Computed values

compound & space group & method & result \\
\hline
tetragonal sodium lithium silver iodide NaLi$_{2}$AgI$_{4}$ & I$\bar{4}$2m & DFT-PBEsol & elastic constant C13 15.79 GPa; elastic constant C33 19.16 GPa; elastic constant C44 5.55 GPa; Poisson's ratio (Hill average) 0.403; longitudinal speed of sound in a polycrystal 2.365 km/s; transverse speed of sound in a polycrystal 0.955 km/s \\
NaRhSe2 & P-3m1 & DFT-PBEsol & elastic constant C13 36.80 GPa; elastic constant C33 72.46 GPa; elastic constant C44 24.71 GPa; Poisson's ratio (Hill average) 0.284; longitudinal speed of sound in a polycrystal 4.145 km/s; transverse speed of sound in a polycrystal 2.277 km/s \\
rhombohedral ordered In$_{0.2}$Sc$_{0.2}$Al$_{0.6}$N & R3m & DFT-PBEsol & elastic constant C13 91.74 GPa; elastic constant C33 355.8 GPa; elastic constant C44 39.36 GPa; Poisson's ratio (Hill average) 0.330; longitudinal speed of sound in a polycrystal 7.785 km/s; transverse speed of sound in a polycrystal 3.924 km/s \\
rhombohedral zirconium cobalt silicide ZrCoSi$_{2}$ & R$\bar{3}$m & DFT-PBEsol & elastic constant C13 100.4 GPa; elastic constant C33 253.9 GPa; elastic constant C44 104.2 GPa; Drude plasma energy (mean over directions) 4.489 eV; Drude plasma energy (in the basal plane) 4.919 eV; Drude plasma energy (along c) 3.471 eV \\